DFT results

[RPBE] Sn2SbTe (space group R-3m), (0001) surface: CO adsorption energy (RPBE) = -0.01 eV, COOH adsorption energy (RPBE) = 0.78 eV, E_ads(CO) − E_ads(COOH) (RPBE) = -0.79 eV
[RPBE] TiBaSb2 (space group I-42d), (1 1 0) surface (remark: relaxed again to a c axis 11% longer than its try's): CO adsorption energy (RPBE) = -1.09 eV
[RPBE] Ti6KO4N4 (space group P21/m), (0 0 1) surface, slab: large: CO adsorption energy (RPBE) = -0.27 eV
[RPBE] Ga6MoTi (space group I41/amd), (1 0 2) surface: CO adsorption energy (RPBE) = -1.96 eV
[RPBE] NaNi2CoO4 (space group Cmmm), (021) surface: CO adsorption energy (RPBE) = -1.03 eV, H2O adsorption energy (RPBE) = -0.37 eV, E_ads(CO) − E_ads(H2O) (RPBE) = -0.66 eV
[RPBE] Ti6TlO4N4 (space group P21/m), (0 0 1) surface, slab: large: CO adsorption energy (RPBE) = -0.03 eV
[RPBE] Hf4CuS8 (space group P3m1), (0001) surface (remark: relaxed again to a volume 8% larger than its try's): CO adsorption energy (RPBE) = -0.67 eV
[RPBE] Sn3Ta2Ti4C4 (space group R3m), (0001) surface: CO adsorption energy (RPBE) = -0.02 eV
[RPBE] Ti5HfN6 (space group C2/m), (1 3 1) surface: CO adsorption energy (RPBE) = -0.55 eV
[RPBE] Pd6AsS (space group Pmc21): CO adsorption energy (RPBE) = -1.08 eV
[RPBE] La2Zn17 (space group R-3m), slab: large (remark: −0.68 eV on another face): CO adsorption energy (RPBE) = -0.45 eV
[RPBE] Rh2TiSn (space group I4/mmm), (112) surface: CO adsorption energy (RPBE) = -1.19 eV